Computed values

formula	system	functional	remark	quadrupole coupling C_Q of ¹⁷O [MHz]	field-gradient asymmetry η
amorphous InGaZnO4	O atom (neighbours Zn at 1.88 Å (which has 4 O), Zn at 1.89 Å (3 O), In at 2.18 Å (6 O); 2.64 Å from the defect) at interstitial H (charge -1; as H on metal; nearest metals Ga at 1.6 Å, Zn at 1.8 Å, Zn at 2.9 Å, Zn at 3.2 Å and Zn at 3.3 Å)	LAK on r2SCAN geometries	such values missed their lab check; a learned potential made the glass; the structure isn't a minimum in HSE06; usually not the lowest form at this charge	3.86	0.18